Computed values

r2SCAN+rVV10 gives CaSn2Te3 in Immm an elastic stiffness constant C11 of 78.8 GPa, an elastic stiffness constant C12 of 6.9 GPa, an elastic stiffness constant C13 of 46.9 GPa, an elastic stiffness constant C22 of 123 GPa, an elastic stiffness constant C23 of 6.9 GPa and an elastic stiffness constant C33 of 80.9 GPa.

r2SCAN+rVV10 predicts that C12H12ClNO3 in P-1, no. 2 has an electron DOS effective mass of 4.7 m0, an effective density of states for electrons at T = 300 K of 2.5e+20 per cm³, an E_CB2 − E_CB1 of 0.36 eV, a m_h of 3.7 m0, a hole density-of-states effective mass of 7.5 m0 and a N_V (300 K) of 5.2e+20 per cm³.